DFT results

With SevenNet-0 (machine-learned potential), we obtain for monoclinic Ga₃Al₃Ti₈ (space group C2/m) a formation energy of -0.37 eV per atom.

Calculations on monoclinic Ti₃Zr₂Ge₄ (space group P2₁/c) with SOGGA (remark: doubtful: it includes the strain energy of another functional's geometry) yield a formation energy of -0.95 eV per atom.

Calculations on Na2AgCl3 (space group I4/mmm) with AM05 yield a formation energy of -1.38 eV per atom.

Calculations on LaNi2BiAs (space group P4/nmm) with DFT-r2SCAN yield a formation energy of -0.67 eV per atom.

With DFT-PBEsol, we obtain for La4Y2Sn3N2 (space group Imm2) a formation energy of -1.04 eV per atom.

Calculations on tetragonal In₂Pt (space group I4/mcm) with DFT-r2SCAN yield a formation energy of -0.48 eV per atom.

With DFT-r2SCAN, we obtain for Ag9In5 (space group P3m1) a formation energy of 0.06 eV per atom.

With MACE-MPA-0 (machine-learned potential), we obtain for a sheet of Cr3CoTe8 (space group C2/m) (1 layer) (remark: doubtful: it includes the strain energy of another functional's geometry) a formation energy of -0.17 eV per atom.

With DFT-PBEsol, we obtain for tetragonal NiPtCo₂ (space group I4/mmm) a formation energy of -0.05 eV per atom.

Calculations on La2GaAl5 (space group Amm2) with rev-vdW-DF2 (remark: doubtful: it includes the strain energy of another functional's geometry) yield a formation energy of -0.50 eV per atom.

Calculations on HfTiSi (space group P-62m) with PET-OMat-S (machine-learned potential) yield a formation energy of -0.72 eV per atom.

With DFT-r2SCAN, we obtain for monoclinic Zn₂CaRb₂S₄ (space group C2/m) a formation energy of -1.48 eV per atom.

With BLYP, we obtain for Sr2SnS3 (space group C2/c) (remark: doubtful: it includes the strain energy of another functional's geometry) a formation energy of -1.82 eV per atom.

Calculations on Sc3GeS2 (space group P-3m1) with WC yield a formation energy of -1.63 eV per atom.

With DFT-HSE06, we obtain for tetragonal Zn₂SeTe (space group I-42d) a formation energy of -0.73 eV per atom.

With DFT (LDA), we obtain for monoclinic BiZn₃I₃ (space group Pm) (remark: doubtful: it includes the strain energy of another functional's geometry) a formation energy of -0.46 eV per atom.

Calculations on Sr3CaAg8 (space group C2) with PET-OMAD-S (machine-learned potential) yield a formation energy of -0.26 eV per atom.

With DFT-r2SCAN, we obtain for rhombohedral V₂Mg₃O₈ (space group R-3m) a formation energy of -2.73 eV per atom.

With DFT-r2SCAN, we obtain for monoclinic Cd₂Ge₂AsP₃ (space group C2) a formation energy of -0.16 eV per atom.

With rev-vdW-DF2, we obtain for monoclinic V₂Nb₂S₅Te₃ (space group Pm) a formation energy of -0.83 eV per atom.

Calculations on orthorhombic AlRu₂Ce₂ (space group Cmce) with DFT-HSE06 (remark: doubtful: it includes the strain energy of another functional's geometry) yield a formation energy of -0.68 eV per atom.

Calculations on a sheet of rhombohedral CdAt₂ (space group R-3m) (1 ML) with r²SCAN+rVV10 yield a formation energy of -0.70 eV per atom.

Calculations on YVGe (space group P4/nmm) with DFT-PBEsol yield a formation energy of -0.61 eV per atom.

With WC, we obtain for orthorhombic Sb₂OS₂ (space group Cmc2₁) (remark: doubtful: it relaxed to a cell whose proportions differ from the given one's by over 8%) a formation energy of -0.56 eV per atom.